Computed values

formula & space group & system & functional & electron affinity (EA) [eV] \\
\hline
(001) orthorhombic ordered InAs$_{0.75}$P$_{0.25}$ surface & Pmm2 & terminated by a half layer of In over AsP, from the bulk band edges & r²SCAN+rVV10 & 4.47 \\
CdC12N2H10Br2 & P-1 & (1-11) surface, ending in 2 H over CdC12N2H6Br2, from the bulk band edges & r²SCAN+rVV10 & 3.95 \\
(310) cubic BeS$_{4}$Zn$_{3}$ surface & P-43m & terminated by Zn (out of ZnBe) over S (out of Zn$_{2}$S$_{2}$), ZnBe, S, ZnS$_{2}$ (out of Zn$_{2}$S$_{2}$) and S, from the bulk band edges & r2SCAN & 2.42 \\
(10-11) trigonal GeInTe$_{3}$ surface & P-31m & terminated by Te over In, from the bulk band edges & HSE06 & 4.56 \\
LuNiO3 & P21/c & (001) surface, ending in half a plane of O over Ni, from the bulk band edges & HSE06 & 5.26 \\
(100) monoclinic Ba$_{2}$BrP$_{7}$ surface & P2$_{1}$/m & terminated by Br over Ba and 2 P, from the bulk band edges & r²SCAN+rVV10 & 3.42 \\
(31-1) monoclinic Cu$_{2}$S$_{5}$Sr$_{2}$Zr surface & C2/m & terminated by Cu over SrS, from the bulk band edges & r2SCAN & 3.66 \\
(11-1) monoclinic Ba$_{2}$LaO$_{6}$Ru surface & C2/m & terminated by O over 2 Ba, from the bulk band edges & r2SCAN & 2.24 \\
MgZn7O8 & Cm & (001) surface, ending in Zn2O2 over Zn2O2 and MgZnO2, from the bulk band edges & HSE06 & 4.24 \\
(101) monoclinic C$_{9}$H$_{7}$AgBF$_{4}$N$_{7}$ surface & P2$_{1}$/m & terminated by 2 F over F, B, 4 H and 4 C, from the bulk band edges & HSE06 & 3.66 \\
(0001) CaAl2Si2-type As$_{2}$BaMg$_{2}$ surface & - & terminated by Mg over As, from the bulk band edges & r²SCAN+rVV10 & 2.70 \\
(010) wurtz-kesterite Ag$_{2}$FeS$_{4}$Si surface & - & terminated by S over AgFeS, from the bulk band edges & r2SCAN & 4.71 \\
MgGa2O4 & P4122 & (100) surface, ending in half a plane of Ga2O4 over MgGa3O4, from the bulk band edges & HSE06 & 3.94 \\
(001) tetragonal CoCu$_{2}$O$_{2}$S$_{2}$Sr$_{2}$ surface & I4/mmm & terminated by a half layer of Cu over S, from the bulk band edges & r2SCAN & 3.71 \\
(110) tetragonal ordered Ge$_{0.5}$Si$_{0.5}$S$_{2}$ surface & I-4 & terminated by Ge over S, from the bulk band edges & HSE06 & 2.97 \\
(100) orthorhombic O$_{7}$Sn$_{2}$Sr$_{3}$ surface & Cmcm & terminated by O over Sr, from the bulk band edges & HSE06 & 1.30 \\